{"formula": "AlGaSc₂N₄", "sg": "P3m1", "case": "(0001) in-plane biaxial strain of -3%", "xc": "PET-OMAD-S+D3(BJ) (machine-learned potential)", "energy relative to the unstrained cell [meV/atom]": 18.34, "mean in-plane stress, positive in tension [GPa]": -8.536}
{"formula": "Pb2TiSnO6", "sg": "Pmm2", "case": "+1.5% biaxial strain in the (010) plane", "xc": "MACE-MPA-0 (machine-learned potential)", "energy relative to the unstrained cell [meV/atom]": 3.163, "mean in-plane stress, positive in tension [GPa]": 2.346}
{"formula": "LaYLu2O6", "sg": "Pm", "case": "-2% uniaxial strain along [100]", "xc": "DFT (PBEsol)", "energy relative to the unstrained cell [meV/atom]": 2.259, "uniaxial stress, positive in tension [GPa]": -2.461}
{"formula": "AlSc₄N₅", "sg": "R-3m", "case": "+2.4% biaxial strain parallel to (0001), zero out-of-plane strain", "xc": "DFT (PBEsol)", "energy relative to the unstrained cell [meV/atom]": 19.90, "mean in-plane stress, positive in tension [GPa]": 12.10}
{"formula": "calcite-type AlBO₃", "case": "+3% biaxial strain parallel to (0001), zero out-of-plane strain", "xc": "DFT (PBEsol)", "energy relative to the unstrained cell [meV/atom]": 25.92, "mean in-plane stress, positive in tension [GPa]": 16.94}
{"formula": "GaSc₅YN₇", "sg": "Cm", "case": "(001) in-plane biaxial strain of +2.4%", "xc": "DFT (PBEsol)", "energy relative to the unstrained cell [meV/atom]": 15.68, "mean in-plane stress, positive in tension [GPa]": 8.757}
{"formula": "PbMg", "sg": "Pmma", "case": "(001) in-plane biaxial strain of -1.5%", "xc": "EAM (force field)", "remark": "doubtful: it relaxed to a cell whose proportions differ from the given one's by over 8%", "energy relative to the unstrained cell [meV/atom]": 2.194, "mean in-plane stress, positive in tension [GPa]": -0.935}
{"formula": "Zn₃CdS₄", "sg": "P3m1", "case": "uniaxial [1-100] strain of +2.4%, laterally clamped", "xc": "Stillinger-Weber (force field)", "energy relative to the unstrained cell [meV/atom]": 5.064, "uniaxial stress, positive in tension [GPa]": 3.259}